diamond cubic Si, Al–vacancy pair (Al$_{\mathrm{Si}}$–V$_{\mathrm{Si}}$), charge -2, spin 1/2, about C2h symmetry, nucleus: Si with 4 Si at 2.35 to 2.36 Å, 3.97 Å from the atom with the most spin, mean of 4 alike; PBEsol on HSE06 geometries; net spin within the atom's Voronoi cell 0.015 electrons